Computed values

Compound & Space group & System & Theory & Work function φ [eV] \\
\hline
MgCoGe & P4/nmm & (100) surface, d_slab = 13.4 Å & r²SCAN & 4.3 \\
Cu6InSn & P-6m2 & (11-20) surface, 5.4 Å film & GGA-PBEsol & 4.4 \\